Computed values

crystal & space group & functional & remark & energy of formation [eV per atom] & experiment \\
\hline
CsNaTe & F-43m & GGA-PBEsol & - & -0.84 & - \\
Nb₂S₄Se₄TiZr & C2/m & r²SCAN+D3(BJ) & - & -1.31 & - \\
Hg₂La₃ & I4/mmm & AM05 & - & -0.43 & - \\
AuCaZn₃ & I4mm & WC & - & -0.33 & - \\
GaKTe₂ & I-42d & PET-MAD-S 1.6 (machine-learned potential) & - & -0.84 & - \\
BaO₆SrTa₂ & P4/mmm & DFT-LDA & - & -3.32 & - \\
NbTa₃W₂ & P4/mmm & r²SCAN+rVV10 & - & -0.06 & - \\
indium mononitride & P-6m2 & RPA@PBEsol & doubtful: it includes the strain energy of another functional's geometry & 0.56 & InN (wurtzite, P63mc): formation enthalpy -19.3 kJ/mol \\